Calculations on C14H14N2O5 (space group #2) with r2SCAN+rVV10 yield an enthalpy of formation of -0.33 eV per atom.
With DFT-r2SCAN, we obtain for AgAl3 (space group #13) an average volume per atom of 16.4 Å³/atom.
Calculations on InGeTe2 (space group #166) with r2SCAN+rVV10 yield a shear modulus G of 24.1 GPa, a Young's modulus of 62.7 GPa, a transverse contraction ratio of 0.30, a crystal density of 6.60 g/cm^3, a bulk modulus −V(∂P/∂V) of 52.6 GPa and a universal elastic anisotropy index of 1.1.
With r2SCAN+rVV10, we obtain for CsBiP2S6 (space group #4) a theoretical change in the smallest direct energy gap per unit volumetric strain of 0.53 eV and a bulk modulus −V(∂P/∂V) of 18.5 GPa.
With DFT-r2SCAN, we obtain for Ta4NiGe (space group #97) a σ_abs/V for a small spherical nanoparticle in water at λ = 400–700 nm of 12 μm²/μm³ and a σ_abs/V for a small spherical nanoparticle in water at λ = 700–1350 nm of 4.8 μm²/μm³.
Calculations on La2RhAgZn4 (space group #38) with DFT-r2SCAN yield an enthalpy of formation of -0.44 eV per atom.
Calculations on YPd2Sb (space group Fm-3m) with DFT-HSE06 yield a theoretical band gap with SOC of 0.00 eV.
With r2SCAN+U, we obtain for Mn3O4F2 (space group #8) a m* of holes at 13° from the c-axis of 4.3 m₀, a hole effective mass along [010] of 5.6 m₀ and a hole effective mass at 13° from the a* axis of 18 m₀.
With r2SCAN + SOC, we obtain for Ca3SeO6 (space group #148) a hole-band spin splitting of 0.00 meV, a valence-band spin-splitting strength αv of 0.00 eV Å, a spin-orbit-induced spin splitting in the conduction band of 0.00 meV and a spin-splitting strength α in the conduction band of 0.00 eV Å.
With DFT-r2SCAN, we obtain for Hf3Cu4Zn2 (space group #12) an interband contribution to ε2 at 0.5 eV of 52, an interband contribution to ε2 at 0.75 eV of 36, an interband contribution to ε2 at 1 eV of 35, an interband contribution to ε2 at 1.25 eV of 31, an interband contribution to ε2 at 1.5 eV of 26 and an interband contribution to ε2 at 2 eV of 23.
Calculations on Cu2Zn3 (space group #164) with DFT-r2SCAN yield an electronic DOS at the Fermi energy of 0.34 per eV per atom.
Calculations on C9H15N3O6S (space group #2) with r2SCAN+rVV10 yield a minimum hydrogen–oxygen bond distance d_min of 0.98 Å, a minimum hydrogen–nitrogen bond distance d_min of 1.03 Å, a minimum carbon–hydrogen bond distance d_min of 1.08 Å, a minimum carbon–oxygen bond distance d_min of 1.24 Å, a minimum carbon–nitrogen bond distance d_min of 1.36 Å and a smallest carbon–carbon separation d_min of 1.37 Å.
Calculations on Y2Pt2Zn (space group #71) with DFT-r2SCAN yield a bulk modulus B0 of 119 GPa.
With DFT-r2SCAN, we obtain for Hf4CoGa (space group P4/mcc) a partial DOS of Hf 5d states at EF per eV and Hf atom of 1.28, a partial DOS of Co 3d states at EF per eV and Co atom of 0.78, a partial DOS of Ga 4s states at EF per eV and Ga atom of 0.041 and a partial DOS of Ga 4p states at EF per eV and Ga atom of 0.48.
With r2SCAN + SOC, we obtain for LiAgSn2Cl6 (space group #146) a r²SCAN energy gap with spin-orbit interaction of 3.54 eV.
With r2SCAN+rVV10, we obtain for Fr3BiO4 (space group #2) a theoretical Eg of 1.81 eV.
With r2SCAN+U, we obtain for Cu2NiF6 (space group #15) a minimum copper–fluorine bond distance d_min of 1.84 Å and a minimum nickel–fluorine bond distance d_min of 1.96 Å.
Calculations on Na3USn2Se6 (space group #12) with r2SCAN+rVV10 yield an average Bader charge of Na of 0.86 e, an average Bader charge of U of 1.98 e, an average Bader charge of Sn of 0.98 e and an average Bader charge of Se of -1.09 e.
Calculations on Co2Ni8Pd (space group #12) with DFT-r2SCAN yield a site-projected magnetic moment of Co of 2.03 μ_B and a site-projected magnetic moment of Pd of 0.23 μ_B.
Calculations on Y6RhP2S3 (space group #12) with DFT-r2SCAN yield a C44 of 78.4 GPa, a C55 of 45.3 GPa, a C66 of 45.9 GPa, a C15 of 15.4 GPa, a C25 of -7.6 GPa and a C35 of -2.0 GPa.
Calculations on Sr2Ca6P (space group #225) with DFT-r2SCAN yield a σ_abs/V for a small spherical nanoparticle in water at λ = 400–700 nm of 47 μm²/μm³ and a σ_abs/V for a small spherical nanoparticle in water at λ = 700–1350 nm of 14 μm²/μm³.
Calculations on Sm3SbO3 (space group C2/m) with DFT-r2SCAN yield a C44 of 41.2 GPa, a C55 of 47.4 GPa, a C66 of 42.0 GPa, a C15 of 4.3 GPa, a C25 of 2.5 GPa and a C35 of -7.3 GPa.
With DFT-r2SCAN, we obtain for Li2TlNbS4 (space group #121) an average volume per atom of 23.9 Å³/atom.
With DFT-r2SCAN, we obtain for ScNb3S6 (space group #182) an average volume per atom of 18.9 Å³/atom.